Computed values

## CaIn5O8 [F-43m], Zn substituting for In (4-fold site), 1 in 20
r²SCAN+SOC results
remark: doubtful
substitutional energy: -0.7 eV

## monoclinic Bi5SbS4Te5 [Cm], 2D sheet, 1-layer slab
HSE06+D3(BJ) results
theoretical band-gap energy: 1.6 eV

## monoclinic TiSnPt2S8 [P2/m], neutral Sn on the S site (SnS) (site 4 of 4), supercell of 24 atoms
rVV10 results
remark: doubtful
net μ_spin per cell: 0.296 μB
largest atomic spin magnetic moment: 0.116 μB

## tetragonal Cs2SnCl2I2 [I4/mmm]
r2SCAN results
conduction-band effective mass: 0.28 m₀

## trigonal CdCo2F6 [P-31m]
HSE06 results
largest atomic spin magnetic moment: 2.738 μB

## tetragonal La3Cu2 [I4/mmm], (101) facet, 10.7 Å thick film
PBEsol results
WF: 3.4 eV

## hexagonal Hf2GeN [P63/mmc]
PET-MAD-S 1.6 (machine-learned potential) results
C44: 154.7 GPa
Poisson's ratio (Voigt–Reuss–Hill average): 0.251
longitudinal wave velocity of the polycrystalline aggregate: 5.229 km/s
polycrystalline shear wave velocity: 3.016 km/s
Debye characteristic temperature from elastic data: 400.9 K

## orthorhombic Y2Pd3RhGe4 [C222], substitutional Co on the Pd site (CoPd) (4-fold site), 1-in-9 replacement
r2SCAN results
substitutional energy: 0.6 eV